First-principles data

With LAK, we obtain for orthorhombic LuPdGa (Pnma, orthorhombic) (DFT-r2SCAN optimised structure, b$_0$ < a$_0$ < c$_0$) a ballistic-limit conductance per cross-sectional area, current crossing the (001) plane of 0.389 ×10¹⁵ S/m², a ballistic-limit conductance per cross-sectional area, current crossing the (100) plane of 0.590 ×10¹⁵ S/m², a ballistic-limit conductance per cross-sectional area, current crossing the (010) plane of 0.562 ×10¹⁵ S/m², a ballistic-limit conductance per cross-sectional area, current crossing the (110) plane of 0.606 ×10¹⁵ S/m², a ballistic-limit conductance per cross-sectional area, current crossing the (101) plane of 0.543 ×10¹⁵ S/m² and a ballistic-limit conductance per cross-sectional area, current crossing the (011) plane of 0.528 ×10¹⁵ S/m².

With HSE, we obtain for Ni2CuSb (Fm-3m) (r2SCAN structure) (remark: the lattice has imaginary phonons at 295 K in one or more functionals) a ballistic-limit conductance per cross-sectional area, current crossing the (001) plane of 0.993 ×10¹⁵ S/m², a ballistic-limit conductance per cross-sectional area, current crossing the (110) plane of 0.967 ×10¹⁵ S/m² and a ballistic-limit conductance per cross-sectional area, current crossing the (111) plane of 0.989 ×10¹⁵ S/m².

With LAK, we obtain for A15 Mo$_3$Ge (r2SCAN-relaxed structure) a ballistic-limit conductance per cross-sectional area, current crossing the (001) plane of 0.827 ×10¹⁵ S/m², a ballistic-limit conductance per cross-sectional area, current crossing the (110) plane of 0.788 ×10¹⁵ S/m² and a ballistic-limit conductance per cross-sectional area, current crossing the (111) plane of 0.789 ×10¹⁵ S/m².

With r²SCAN with spin–orbit coupling, we obtain for SrNb4O6 (P4/mmm) (r2SCAN structure) a ballistic-limit conductance per cross-sectional area, current crossing the (001) plane of 0.0408 ×10¹⁵ S/m², a ballistic-limit conductance per cross-sectional area, current crossing the (100) plane of 0.354 ×10¹⁵ S/m², a ballistic-limit conductance per cross-sectional area, current crossing the (110) plane of 0.357 ×10¹⁵ S/m², a ballistic-limit conductance per cross-sectional area, current crossing the (101) plane of 0.343 ×10¹⁵ S/m² and a ballistic-limit conductance per cross-sectional area, current crossing the (111) plane of 0.352 ×10¹⁵ S/m².

Calculations on tetragonal LaRhGe$_3$ (I4mm, tetragonal) (r2SCAN-relaxed structure) with r²SCAN with spin–orbit coupling yield a ballistic-limit conductance per cross-sectional area, current crossing the (001) plane of 0.390 ×10¹⁵ S/m², a ballistic-limit conductance per cross-sectional area, current crossing the (100) plane of 0.364 ×10¹⁵ S/m², a ballistic-limit conductance per cross-sectional area, current crossing the (110) plane of 0.355 ×10¹⁵ S/m², a ballistic-limit conductance per cross-sectional area, current crossing the (101) plane of 0.377 ×10¹⁵ S/m² and a ballistic-limit conductance per cross-sectional area, current crossing the (111) plane of 0.364 ×10¹⁵ S/m².

With GGA-PBEsol, we obtain for cubic Li$_2$MgIn (Fm$\bar{3}$m, cubic) (remark: not checked against measurements) a ballistic-limit conductance per cross-sectional area, current crossing the (001) plane of 0.637 ×10¹⁵ S/m², a ballistic-limit conductance per cross-sectional area, current crossing the (110) plane of 0.661 ×10¹⁵ S/m², a ballistic-limit conductance per cross-sectional area, current crossing the (111) plane of 0.685 ×10¹⁵ S/m² and an average Sharvin conductance per unit area over all plane orientations of 0.663 ×10¹⁵ S/m².

With GGA-PBEsol, we obtain for antiperovskite Y3TlC (Pm-3m) (r2SCAN structure) (remark: its Fermi surface is small, so slight doping could change this greatly) a ballistic-limit conductance per cross-sectional area, current crossing the (001) plane of 0.0218 ×10¹⁵ S/m², a ballistic-limit conductance per cross-sectional area, current crossing the (110) plane of 0.0200 ×10¹⁵ S/m² and a ballistic-limit conductance per cross-sectional area, current crossing the (111) plane of 0.0200 ×10¹⁵ S/m².

With r²SCAN, we obtain for orthorhombic YCoSi$_2$ (Cmcm, orthorhombic) (r²SCAN meta-GGA geometry, axes labelled b, a, c from longest to shortest) a ballistic-limit conductance per cross-sectional area, current crossing the (001) plane of 0.751 ×10¹⁵ S/m², a ballistic-limit conductance per cross-sectional area, current crossing the (100) plane of 0.622 ×10¹⁵ S/m², a ballistic-limit conductance per cross-sectional area, current crossing the (010) plane of 0.318 ×10¹⁵ S/m², a ballistic-limit conductance per cross-sectional area, current crossing the (110) plane of 0.612 ×10¹⁵ S/m², a ballistic-limit conductance per cross-sectional area, current crossing the (101) plane of 0.697 ×10¹⁵ S/m² and a ballistic-limit conductance per cross-sectional area, current crossing the (011) plane of 0.736 ×10¹⁵ S/m².

Calculations on orthorhombic YVB$_4$ (Pbam, orthorhombic) (r²SCAN meta-GGA geometry, axes labelled b, a, c from longest to shortest) with LAK yield a ballistic-limit conductance per cross-sectional area, current crossing the (001) plane of 0.212 ×10¹⁵ S/m², a ballistic-limit conductance per cross-sectional area, current crossing the (100) plane of 0.126 ×10¹⁵ S/m², a ballistic-limit conductance per cross-sectional area, current crossing the (010) plane of 0.178 ×10¹⁵ S/m², a ballistic-limit conductance per cross-sectional area, current crossing the (110) plane of 0.142 ×10¹⁵ S/m², a ballistic-limit conductance per cross-sectional area, current crossing the (101) plane of 0.196 ×10¹⁵ S/m² and a ballistic-limit conductance per cross-sectional area, current crossing the (011) plane of 0.211 ×10¹⁵ S/m².

Calculations on tetragonal Pt$_8$In$_2$As (P4/mmm, tetragonal) (r2SCAN-relaxed structure) with r²SCAN with spin–orbit coupling yield a ballistic-limit conductance per cross-sectional area, current crossing the (001) plane of 0.211 ×10¹⁵ S/m², a ballistic-limit conductance per cross-sectional area, current crossing the (100) plane of 0.309 ×10¹⁵ S/m², a ballistic-limit conductance per cross-sectional area, current crossing the (110) plane of 0.318 ×10¹⁵ S/m², a ballistic-limit conductance per cross-sectional area, current crossing the (101) plane of 0.301 ×10¹⁵ S/m² and a ballistic-limit conductance per cross-sectional area, current crossing the (111) plane of 0.312 ×10¹⁵ S/m².

With GGA-PBEsol, we obtain for tetragonal Ta$_3$Ga$_2$ (P4/mbm, tetragonal) (r2SCAN-relaxed structure) a ballistic-limit conductance per cross-sectional area, current crossing the (001) plane of 0.553 ×10¹⁵ S/m², a ballistic-limit conductance per cross-sectional area, current crossing the (100) plane of 0.334 ×10¹⁵ S/m², a ballistic-limit conductance per cross-sectional area, current crossing the (110) plane of 0.316 ×10¹⁵ S/m², a ballistic-limit conductance per cross-sectional area, current crossing the (101) plane of 0.506 ×10¹⁵ S/m² and a ballistic-limit conductance per cross-sectional area, current crossing the (111) plane of 0.473 ×10¹⁵ S/m².

With r²SCAN with spin–orbit coupling, we obtain for tetragonal YZnSn$_2$ (P4/nmm, tetragonal) (r2SCAN-relaxed structure) a ballistic-limit conductance per cross-sectional area, current crossing the (001) plane of 0.349 ×10¹⁵ S/m², a ballistic-limit conductance per cross-sectional area, current crossing the (100) plane of 0.518 ×10¹⁵ S/m², a ballistic-limit conductance per cross-sectional area, current crossing the (110) plane of 0.479 ×10¹⁵ S/m², a ballistic-limit conductance per cross-sectional area, current crossing the (101) plane of 0.499 ×10¹⁵ S/m² and a ballistic-limit conductance per cross-sectional area, current crossing the (111) plane of 0.471 ×10¹⁵ S/m².